DFT results

Compound; Space group; Case; Theory; Remark; Result; expt.
CoCl2 (cobaltous chloride); -; two-dimensional (2D) nanosheet; LDA; -; largest on-site spin moment 2.381 μB; -
Li2O3V; Cc; ferromagnetic; r2SCANh; -; largest on-site spin moment 0.834 μB; -
corundum divanadium trioxide; -; biaxial ε∥ = +1.5%, (0001) plane; PBEsol+U; -; largest on-site spin moment 1.844 μB; unstrained V2O3 (R-3c): ordered moment = 1.2 μB (for V)
eskolaite (chromium sesquioxide); -; biaxial ε∥ = +1%, (0001) plane; LAK; -; largest on-site spin moment 2.779 μB; unstrained Cr2O3 (R-3c): ordered moment = 2.8 μB (for Cr, 4.2 K)
F6In2MoRb; Fm-3m; -; PBE; -; largest on-site spin moment 1.661 μB; -
Mn3TeO6 (trimanganese tellurate); R-3; (11-20)-plane biaxial strain: -2.25%, cell clamped out of plane; LDA+U; not the ground state; largest on-site spin moment 4.487 μB; -
Mn4O3S3; R32; +1.5% biaxial strain in the (0001) plane; PBE; -; "largest on-site spin moment 3.955 μB; ΔE vs. the undeformed cell 2.589 meV per atom; average in-plane normal stress (+ tensile, − compressive) 2.180 GPa"; -
MnFe2O4 (manganous ferrite); F-43m; -; PBEsol; doubtful; largest on-site spin moment 3.243 μB; MnFe2O4 (spinel, Fd-3m): ordered moment = 4.6 μB (for Mn, 4.2 K, tetrahedral A-site average, about 81% Mn, rest Fe, neutron diffraction)